DFT results

w-Al$_{0.75}$Sc$_{0.25}$N:(Zn,O) with Zn substituting 4.17% of cations and O substituting 4.17% of anions, cell and ions relaxed to zero stress, single Al$_{34}$Sc$_{12}$Zn$_{2}$N$_{46}$O$_{2}$ SQS cell by r2SCAN+rVV10 → effective coordination number of N 3.8, mean bond length of N 1.930 Å, effective coordination number of O 3.3, mean bond length of O 1.940 Å
wurtzite Al$_{0.75}$Sc$_{0.25}$N with 8.33% Y on the cation sublattice, (0001)-oriented film at -1% biaxial strain, single Al$_{32}$Sc$_{12}$Y$_{4}$N$_{48}$ special quasirandom structure by r2SCAN+rVV10 → effective coordination number of N 3.7, mean bond length of N 1.943 Å
tetragonal (P42/nmc) ZrO2 with V on 12.5% of the cation sites and N on 6.25% of the anion sites, stress-free, one quasi-random Zr28V4O60N4 cell by r2SCAN+rVV10 (remark: the tetragonal cell is distorted, and is tetragonal only on average) → effective coordination number of N 1.1, mean bond length of N 1.700 Å
Mg/Ti co-substituted wurtzite AlN with cation-site fractions of 16.7% Mg and 16.7% Ti, (0001)-oriented film at -2% biaxial strain, single Al$_{32}$Mg$_{8}$Ti$_{8}$N$_{48}$ special quasirandom structure by r2SCAN+rVV10 → effective coordination number of N 3.8, mean bond length of N 1.900 Å
zinc blende AlN with Ca on 4.17% of the cation sites and Si on 4.17% of the cation sites, stress-free, one quasi-random Al44Ca2Si2N48 cell by r2SCAN+rVV10 → effective coordination number of N 3.9, mean bond length of N 1.888 Å
wurtzite Al$_{0.75}$Sc$_{0.25}$N with 16.7% Y on the cation sublattice, (0001)-oriented film at +2% biaxial strain, single Al$_{28}$Sc$_{12}$Y$_{8}$N$_{48}$ special quasirandom structure by r2SCAN+rVV10 → effective coordination number of N 3.6, mean bond length of N 1.988 Å
layered hexagonal (held flat) AlN with Zn on 8.33% of the cation sites and Zr on 8.33% of the cation sites, stress-free, one quasi-random Al40Zn4Zr4N48 cell by r2SCAN+rVV10 → effective coordination number of N 4.4, mean bond length of N 1.966 Å
Al$_{0.67}$Sc$_{0.33}$N in the flat-layer P6_3/mmc-type hexagonal structure (planarity imposed), 16.7% of cation sites occupied by Ga, epitaxial constraint: wurtzite-phase (0001), biaxial strain +3%, single quasirandom configuration, Al$_{24}$Sc$_{16}$Ga$_{8}$N$_{48}$ by r2SCAN+rVV10 → effective coordination number of N 4.1, mean bond length of N 1.984 Å
Ca/Ti co-substituted wurtzite AlN with cation-site fractions of 8.33% Ca and 8.33% Ti, (0001)-oriented film at +3% biaxial strain, single Al$_{40}$Ca$_{4}$Ti$_{4}$N$_{48}$ special quasirandom structure by r2SCAN+rVV10 → effective coordination number of N 3.7, mean bond length of N 1.930 Å
Ca/Ta co-substituted AlN in the layered hexagonal phase, kept flat, with cation-site fractions of 33.3% and 16.7%, respectively, cell and ions relaxed to zero stress, single Al$_{24}$Ca$_{16}$Ta$_{8}$N$_{48}$ SQS cell by r2SCAN+rVV10 → effective coordination number of N 3.7, mean bond length of N 2.030 Å
Ca/Ge co-substituted AlN in the layered hexagonal phase, kept flat, with cation-site fractions of 8.33% and 8.33%, respectively, cell and ions relaxed to zero stress, single Al$_{40}$Ca$_{4}$Ge$_{4}$N$_{48}$ SQS cell by r2SCAN+rVV10 → effective coordination number of N 4.4, mean bond length of N 1.964 Å
AlN in the wurtzite structure with 12.5% Mg and 12.5% Zr cation substitution and with doped and dopant-free cation planes alternating along c, no external stress, supercell composition Al$_{36}$Mg$_{6}$Zr$_{6}$N$_{48}$ by r2SCAN+rVV10 → effective coordination number of N 3.9, mean bond length of N 1.931 Å
zinc blende AlN with Zn on 8.33% of the cation sites and V on 4.17% of the cation sites, stress-free, one quasi-random Al42Zn4V2N48 cell by r2SCAN+rVV10 → effective coordination number of N 3.9, mean bond length of N 1.891 Å
Zn/Ge co-substituted wurtzite GaN with cation-site fractions of 16.7% Zn and 16.7% Ge, cell and ions relaxed to zero stress, single Ga$_{32}$Zn$_{8}$Ge$_{8}$N$_{48}$ SQS cell by r2SCAN+rVV10 → effective coordination number of N 3.9, mean bond length of N 1.937 Å
Mg/W co-substituted wurtzite GaN with cation-site fractions of 6.25% Mg and 2.08% W, cell and ions relaxed to zero stress, single Ga$_{44}$Mg$_{3}$WN$_{48}$ SQS cell by r2SCAN+rVV10 → effective coordination number of N 3.9, mean bond length of N 1.948 Å
Ga$_{0.75}$Sc$_{0.25}$N in the flat-layer P6_3/mmc-type hexagonal structure (planarity imposed), 2.08% of cation sites occupied by Gd, cell and ions relaxed to zero stress, single Ga$_{35}$Sc$_{12}$GdN$_{48}$ SQS cell by r2SCAN+rVV10 → effective coordination number of N 4.0, mean bond length of N 2.023 Å
Ga$_{0.75}$Sc$_{0.25}$N in the flat-layer P6_3/mmc-type hexagonal structure (planarity imposed), 12.5% of cation sites occupied by Y, cell and ions relaxed to zero stress, single Ga$_{30}$Sc$_{12}$Y$_{6}$N$_{48}$ SQS cell by r2SCAN+rVV10 → effective coordination number of N 4.0, mean bond length of N 2.051 Å
Ca/Sn co-substituted wurtzite GaN with cation-site fractions of 25% Ca and 25% Sn, cell and ions relaxed to zero stress, single Ga$_{24}$Ca$_{12}$Sn$_{12}$N$_{48}$ SQS cell by r2SCAN+rVV10 → effective coordination number of N 3.5, mean bond length of N 2.025 Å
zinc blende Al0.83Sc0.17N with La on 2.08% of the cation sites, stress-free, one quasi-random Al39Sc8LaN48 cell by r2SCAN+rVV10 → effective coordination number of N 3.8, mean bond length of N 1.924 Å
Ca/Si co-substituted GaN in the layered hexagonal phase, kept flat, with cation-site fractions of 25% and 25%, respectively, cell and ions relaxed to zero stress, single Ga$_{24}$Ca$_{12}$Si$_{12}$N$_{48}$ SQS cell by r2SCAN+rVV10 → effective coordination number of N 2.8, mean bond length of N 1.876 Å
Li/Zr co-substituted wurtzite GaN with cation-site fractions of 12.5% Li and 25% Zr, cell and ions relaxed to zero stress, single Ga$_{30}$Zr$_{12}$Li$_{6}$N$_{48}$ SQS cell by r2SCAN+rVV10 → effective coordination number of N 3.8, mean bond length of N 1.994 Å
Al$_{0.75}$Sc$_{0.25}$N in the flat-layer P6_3/mmc-type hexagonal structure (planarity imposed), 8.33% of cation sites occupied by Gd, cell and ions relaxed to zero stress, single Al$_{32}$Sc$_{12}$Gd$_{4}$N$_{48}$ SQS cell by r2SCAN+rVV10 → effective coordination number of N 4.3, mean bond length of N 2.018 Å
Li/Zr co-substituted GaN in the layered hexagonal phase, kept flat, with cation-site fractions of 4.17% and 8.33%, respectively, cell and ions relaxed to zero stress, single Ga$_{42}$Zr$_{4}$Li$_{2}$N$_{48}$ SQS cell by r2SCAN+rVV10 → effective coordination number of N 3.7, mean bond length of N 1.965 Å
wurtzite AlN with Mg on 16.7% of the cation sites and Ta on 8.33% of the cation sites, (0001) film at -1% biaxial strain, one quasi-random Al36Mg8Ta4N48 cell by r2SCAN+rVV10 → effective coordination number of N 3.9, mean bond length of N 1.909 Å
wurtzite Al0.67Sc0.33N with Ge on 6.25% of the cation sites and compensating vacancies on 2.08% of the cation sites, stress-free, one quasi-random Al28Sc16Ge3N48 cell by r2SCAN+rVV10 → effective coordination number of N 3.7, mean bond length of N 1.941 Å
Zn/Hf co-substituted GaN in the layered hexagonal phase, kept flat, with cation-site fractions of 8.33% and 8.33%, respectively, cell and ions relaxed to zero stress, single Ga$_{40}$Zn$_{4}$Hf$_{4}$N$_{48}$ SQS cell by r2SCAN+rVV10 → effective coordination number of N 3.6, mean bond length of N 1.963 Å
wurtzite AlN with Ca on 4.17% of the cation sites and Ta on 2.08% of the cation sites, stress-free, one quasi-random Al45Ca2TaN48 cell by r2SCAN+rVV10 → effective coordination number of N 3.9, mean bond length of N 1.898 Å
zinc blende GaN co-doped with 25% Ca and 25% Ti on the cation sites, cell and ions relaxed to zero stress, single Ga$_{24}$Ca$_{12}$Ti$_{12}$N$_{48}$ SQS cell by r2SCAN+rVV10 → effective coordination number of N 3.4, mean bond length of N 1.975 Å
Zn/Zr co-substituted wurtzite GaN with cation-site fractions of 8.33% Zn and 8.33% Zr, cell and ions relaxed to zero stress, single Ga$_{40}$Zn$_{4}$Zr$_{4}$N$_{48}$ SQS cell by r2SCAN+rVV10 → effective coordination number of N 3.9, mean bond length of N 1.963 Å
wurtzite-type Al$_{0.75}$Sc$_{0.25}$N substituted with magnesium on 18.8% of the cation sites and compensating nitrogen vacancies on 6.25% of the nitrogen sites, cell and ions relaxed to zero stress, single Al$_{27}$Sc$_{12}$Mg$_{9}$N$_{45}$ SQS cell by r2SCAN+rVV10 → effective coordination number of N 3.8, mean bond length of N 1.952 Å
Al$_{0.75}$Sc$_{0.25}$N in the flat-layer P6_3/mmc-type hexagonal structure (planarity imposed), 16.7% of cation sites occupied by La, epitaxial constraint: wurtzite-phase (0001), biaxial strain +2%, single quasirandom configuration, Al$_{28}$Sc$_{12}$La$_{8}$N$_{48}$ by r2SCAN+rVV10 → effective coordination number of N 3.2, mean bond length of N 1.952 Å
Ca/Si co-substituted wurtzite GaN with cation-site fractions of 16.7% Ca and 16.7% Si, (0001)-oriented film at +2% biaxial strain, single Ga$_{32}$Ca$_{8}$Si$_{8}$N$_{48}$ special quasirandom structure by r2SCAN+rVV10 → effective coordination number of N 3.3, mean bond length of N 1.918 Å